First-principles data

compound  symmetry  method  calculated SOC-corrected band gap [eV]
BaPtAl9 intermetallic  P63/mmc  DFT (r2SCAN)  0.00
Sc2Y2CSb2  I4/mmm  DFT (r2SCAN)  0.00
Ta2NbFe8Ga intermetallic  P3m1  DFT (r2SCAN)  0.00
Ti2MoIr  Fm-3m  DFT (r2SCAN)  0.00
nickel palladium telluride (NiPdTe3)  Pm  hybrid DFT (HSE06)  0.00
La3Au2Sn2 intermetallic  C2/m  DFT (r2SCAN)  0.00
AlGa2Ir2NiV3  Amm2  DFT (r2SCAN)  0.00
Ca2Au15Sn2 intermetallic  R-3m  DFT (r2SCAN)  0.00